Task: estimate the r²SCAN result for the (117) face of TcFe8 (Fmmm, no. 69).
Answer: surface energy 2.55 J/m²

Task: estimate the RPBE result for the (211) surface of BiGa3Se2 (I4/mmm) (remark: perhaps lowered by a distortion).
Answer: surface energy 0.08 J/m²

Task: estimate the r²SCAN result for the (0001) face of Ti2VMo2 (R-3m, no. 166).
Answer: surface energy 2.41 J/m²

Q: What does r²SCAN give for the (001) face of La5RuTe4 (I4/m, no. 87)?
A: The surface energy is 0.46 J/m².

Task: estimate the r2SCAN+rVV10 result for the (012) face of HgGeS (Pmmn, no. 59).
Answer: surface energy 0.30 J/m²

Task: estimate the r2SCAN+rVV10 result for the (101) face of Zn3SeS2 (Cc, no. 9).
Answer: surface energy 0.64 J/m²

Task: estimate the PBEsol result for the (211) surface of Sc2TiIr5B2 (P4/mbm).
Answer: surface energy 2.51 J/m²

Task: estimate the r²SCAN result for the (10-14) surface of BaCu4Ge2 (R-3m).
Answer: surface energy 0.95 J/m²

Task: estimate the r²SCAN result for the (110) face of Sr3PbCl8 (I4/mmm, no. 139).
Answer: surface energy 0.30 J/m²

Task: estimate the RPBE result for the (013) surface of Pd4GeSb (Pnma).
Answer: surface energy 0.72 J/m²

Q: What does r²SCAN give for the (110) face of DyCoSi2 (Cmcm, no. 63) (without spin polarization)?
A: The surface energy is 1.67 J/m².

Q: What does r²SCAN give for the (021) surface of Fe5Ga (Cmmm)?
A: The surface energy is 2.25 J/m².

Q: What does r²SCAN give for the (100) face of CaFe2O4-type BaLa2O4?
A: The surface energy is 0.79 J/m².

Q: What does r2SCAN+rVV10 give for the (131) face of CrB-type tantalum monoboride?
A: The surface energy is 3.97 J/m².

Task: estimate the PBEsol result for the (021) face of YRhO3 (Pnma, no. 62).
Answer: surface energy 1.83 J/m²

Q: What does r2SCAN+rVV10 give for the (103) face of KGa3Ge (I4mm, no. 107)?
A: The surface energy is 0.76 J/m².